{"formula": "SiGe", "sg": "Fmmm", "xc": "PET-OMAD-S (machine-learned potential)", "lowest zone-centre optic mode frequency (negative when imaginary) [cm⁻¹]": 108.3}
{"formula": "In₂Ga₂S₃Te", "sg": "Cm", "xc": "SevenNet-0+D3(BJ) (machine-learned potential)", "compression modulus [GPa]": 30}
{"formula": "NbMoSSe₃", "sg": "P3m1", "xc": "HSE06+D3(BJ)", "electronic density of states near the Fermi level (within about 0.2 eV) [states/eV per atom]": 0.339}
{"formula": "AgAu₃C₄N₄S₄", "sg": "Pm", "xc": "PBEsol", "remark": "doubtful", "reciprocal of the direction-averaged inverse hole effective mass [m₀]": 0.713}
{"formula": "SnGeSi₆", "sg": "Cm", "xc": "SG4", "formation enthalpy [eV per atom]": 0.1}
{"formula": "Nb3CrC4", "sg": "Pm-3m", "case": "-2% biaxial strain in the (001) plane", "xc": "r2SCAN+SOC", "net spin moment [μB/atom]": 0.3}
{"formula": "BaSrCaB₂O₆", "sg": "Cm", "xc": "LDA", "remark": "doubtful", "reciprocal of the direction-averaged inverse hole effective mass [m₀]": 1.652}
{"formula": "BaBiO₂I", "sg": "I4mm", "xc": "HSE06", "computed minimum direct energy gap [eV]": 3.102}
{"formula": "Ni2AgAl3", "sg": "Cmmm", "xc": "GAM", "remark": "without LO-TO splitting", "highest phonon wavenumber at q = 0 (without LO–TO splitting) [cm⁻¹]": 358}
{"formula": "Sr₄ZnCuO₆", "sg": "C2/m", "xc": "PBEsol", "compression modulus [GPa]": 104}
{"formula": "L10 NbIr", "case": "+1.6% equibiaxial strain in (110), other strain components zero", "xc": "PET-OMAD-S (machine-learned potential)", "lowest zone-centre optic mode frequency (negative when imaginary) [cm⁻¹]": 135.2}
{"formula": "AcScTeO6", "sg": "P312", "case": "+1% uniaxial strain along [0001]", "xc": "HSE06", "computed band gap Eg [eV]": 4.9}
{"formula": "Y₂VPO₈", "sg": "I-4m2", "xc": "r2SCAN", "lowest zone-centre optic mode frequency (negative when imaginary) [cm⁻¹]": 98.41, "average κL at 300 K [W/m·K]": 9.101, "lattice thermal conductivity perpendicular to the c axis at 300 K [W/m·K]": 7.867, "lattice thermal conductivity in the c direction at 300 K [W/m·K]": 11.57, "orientation-averaged phonon thermal conductivity at 300 K for isotopically pure material [W/m·K]": 9.112}
{"formula": "SnGe", "sg": "C2/m", "case": "at 2 GPa", "xc": "PBEsol", "remark": "without LO-TO splitting", "highest phonon wavenumber at q = 0 (without LO–TO splitting) [cm⁻¹]": 273}
{"formula": "SrSnV₂O₈", "sg": "P-3m1", "case": "under biaxial strain of -4.5% in the (11-20) plane", "xc": "HSE06+BSE", "lowest direct exciton binding energy [eV]": 1.713, "energy of the first bright exciton [eV]": 3.806, "RI at 589 nm (incl. excitons)": 1.978}
{"formula": "InGa₃AlP₅", "sg": "R3m", "xc": "PBEsol", "electron effective mass m* [m₀]": 0.12}
{"formula": "Mg3BN3", "sg": "P63/mmc", "xc": "HSE06", "computed band gap Eg [eV]": 2.6}
{"formula": "SnSi2CGe2", "sg": "Imm2", "xc": "PBEsol", "lowest zone-centre optic mode frequency (negative when imaginary) [cm⁻¹]": 59.35}
{"formula": "Ba₂MoZnN", "sg": "P4/mmm", "xc": "SevenNet-l3i5 (machine-learned potential)", "formation enthalpy [eV per atom]": 0.0}
{"formula": "BaCu₂As₂", "sg": "P4/nmm", "xc": "HSE03", "computed band gap Eg [eV]": 0.0}
{"formula": "ZnPdAu₆", "sg": "I4/mmm", "xc": "HSEsol", "remark": "doubtful", "electronic density of states near the Fermi level (within about 0.2 eV) [states/eV per atom]": 0.273}
{"formula": "Sr2AgAl", "sg": "P4/mmm", "xc": "MS2", "V/N [Å³/atom]": 30}
{"formula": "Ba₂La₂O₂S₃", "sg": "C2/m", "xc": "r2SCAN", "V/N [Å³/atom]": 26}
{"formula": "SiCN2", "sg": "Pmn21", "xc": "MS0", "computed band gap Eg [eV]": 2.3}